Calculated properties

Calculations on γ′-TiCo3 (+2.4% equibiaxial strain in (110), other strain components zero) with PET-OMat-S (machine-learned potential) yield an energy relative to the unstrained cell of 15.99 meV/atom and a mean in-plane stress, positive in tension of 8.697 GPa.
Calculations on BaTeI (space group Immm) with r²SCAN yield a theoretical smallest direct gap of 1.411 eV.
Calculations on KInS (space group P21/m) ((001)-plane biaxial strain: +1%) with GGA-PBEsol (remark: doubtful) yield a mean electronic relative permittivity of 7.321 and a long-wavelength refractive index (mean over directions) of 2.706.
Calculations on PtZn3 (space group P-6m2) with r²SCAN yield a density of 11.21 g/cm³, a mean distance to the nearest neighbour of 2.649 Å, a lattice constant a of 2.824 Å, a lattice constant c of 8.386 Å and a mean distance from the Zn site to its 12 nearest neighbours of 2.743 Å.
Calculations on ZrNbV4 (space group F-43m) with GGA-PBEsol yield a volume of 15.3 Å³ per atom.
Calculations on Ga3SeP2 (space group Immm) with HSE06 yield a volume of 17.7 Å³ per atom.
Calculations on ordered Cd0.5Zn0.5S (space group P3m1) (+2% equibiaxial strain in (0001), other strain components zero) with Stillinger-Weber (force field) yield an energy relative to the unstrained cell of 10.30 meV/atom and a mean in-plane stress, positive in tension of 3.587 GPa.
With GGA-PBEsol, we obtain for CdHg2S2Se (space group Cmc21) a formation energy of -0.33 eV per atom.